Simulation summary

Compound, Space group, Case, Functional, Remark, Result
Sc2NbSbO8, Cmmm, -, r²SCAN+rVV10, -, direction-averaged hole mass m_h (harmonic mean) 1.892 m_0
C10H10F6ClN2P, C2/m, +1.5% shear strain between [100] and [010], rVV10, doubtful, direction-averaged hole mass m_h (harmonic mean) 6.352 m_0
Ca4MgTe5, R-3m, -, r²SCAN, -, direction-averaged hole mass m_h (harmonic mean) 0.395 m_0
CF2OS, P21/c, -, r²SCAN+D3(BJ), doubtful, direction-averaged hole mass m_h (harmonic mean) 3.483 m_0
hexagonal mercuric oxide, -, +0.75% biaxial strain in the (10-10) plane, r²SCAN-L, doubtful, direction-averaged hole mass m_h (harmonic mean) 2.055 m_0
C4H20Cl6Ir2O6, P-1, -1.5% uniaxial strain along [100], rVV10, doubtful, direction-averaged hole mass m_h (harmonic mean) 8.247 m_0
La2Te2S, R-3m, +1.5% biaxial strain in the (0001) plane, r²SCAN+D4, -, direction-averaged hole mass m_h (harmonic mean) 1.487 m_0; energy relative to the unstrained structure 3.042 meV atom⁻¹; average in-plane stress (tensile positive) 0.902 GPa
CsSbTe2, R3m, -, TASK, doubtful, direction-averaged hole mass m_h (harmonic mean) 1.490 m_0